Au5Sn (R32); DFT-HSE06; density of states within about 0.4 eV of the Fermi level 0.222 states/eV per atom
Ba2Pb2HfZr3O12 (P-4m2); DFT-PBEsol; formation energy -2.94 eV/atom
copper germanium selenide (Cu2GeSe3) (Cmc2_1, No. 36), (110) face, film 11.7 angstroms in thickness; DFT-HSE06; mean distance to the nearest neighbour 2.352 Å; distance between the film's outermost nuclei 10.29 Å; shortest distance between two atoms 2.275 Å
CaTi2O4 (Cmcm, No. 63), Zr_Ti, 1 of 12 replaced; DFT-r2SCAN; density of states within about 0.4 eV of the Fermi level 0.414 states/eV per atom
Mg2Zn3S4Se (I-4m2, No. 119), (100) face, film 3.9 angstroms in thickness; DFT-r2SCAN; surface energy 0.47 J/m2
LaMn2SiN (Cmcm, No. 63), (100) face, film 7.6 angstroms in thickness; DFT-HSE06 (remark: not the ground state); calculated band gap 0.00 eV
Ag2S3 (Fdd2), (100) surface, 6.0 Å film; DFT (LDA); electron affinity 4.95 eV
GeSi7 (P-4m2), neutral Ge interstitial, 64-atom cell, Ge-rich; LAK (remark: doubtful: it includes the strain energy of another functional's geometry); formation energy 5.26 eV
Pt6CuSb (Fm-3m), Ge substituting for Sb, 1 in 4; GAM (remark: doubtful: it includes the strain energy of another functional's geometry); substitution energy -0.19 eV
Ca4ZrPd5 (P4/mmm, No. 123); DFT-r2SCAN; formation energy -0.68 eV/atom
MnFe3Si4 (R3); BEEF-vdW; density of states within about 0.4 eV of the Fermi level 0.814 states/eV per atom; spin polarisation near the Fermi level -11.94 %; largest spin moment on one atom 0.611 μB
Sc3Ni2In4 (P-6, No. 174), Cd_In (11-fold site), 1 of 12 replaced; DFT-r2SCAN; lattice constant a 7.573 Å; lattice constant c 3.459 Å; mean distance from the doped site to its 11 nearest neighbours 3.080 Å; change in volume per atom -0.489 %
Al3BP3As (Pmm2), C substituting for As, 1 in 4; MACE-MPA-0+D3(BJ) (machine-learned potential); substitution energy 0.70 eV
TiAu2Sn (P4/mmm, No. 123), Vac_Sn^{0}, 32-site supercell, all Δμ = 0 relative to the elemental phases; OFR2 (remark: doubtful: it includes the strain energy of another functional's geometry); formation energy 1.91 eV
CaMg2Cu2 (Cmc2_1, No. 36), (110) face, film 8.1 angstroms in thickness; DFT-r2SCAN; work function 3.49 eV
NbCo4Ni (F-43m), neutral Nb-on-Ni antisite, 24-atom cell; HISS (remark: doubtful); net spin moment of the cell 32.2 μB
In3Te4 (R-3m, No. 166); N12-SX; density of states within about 0.4 eV of the Fermi level 0.189 states/eV per atom
stannite Cu2ZnSiTe4 (I-42m), Se substituting for Te, 1 in 16; sX-LDA; calculated widest gap near the Fermi level 0.885 eV; calculated gap between filled and empty levels 0.885 eV [experimental value: undoped Cu2ZnSiTe4 (tetragonal, I-42m): band gap = 1.47 eV]
Sc2PdGa3 (P6_3/mmc, No. 194), Vac_Ga^{0}, 36-site supercell, all Δμ = 0 relative to the elemental phases; r2SCAN+D3(BJ)-ATM (remark: doubtful: it includes the strain energy of another functional's geometry); formation energy 1.75 eV
PdZn3 (I4/mmm, No. 139), (100) face, film 3.7 angstroms in thickness; r2SCAN+SOC (remark: doubtful); density of states within about 0.2 eV of the Fermi level 0.370 states/eV per atom
CaMnFeSi2 (I-4m2), (100) surface, 7.7 Å film; optB86b-vdW; magnetic moment 0.76 μB/atom
Pd6NiIn5 (Immm, No. 71), (001) face, film 12.9 angstroms in thickness; BEEF-vdW (remark: doubtful: it includes the strain energy of another functional's geometry); surface energy 0.69 J/m2
Al2Se2S3 (C2/m, No. 12); HSE06+D3(BJ); hole mass (harmonic mean over directions) 0.355 m_e
manganese aluminum (MnAl) (Pmma, No. 51); PET-OMat-S (machine-learned potential); volume 13.3 Å³/atom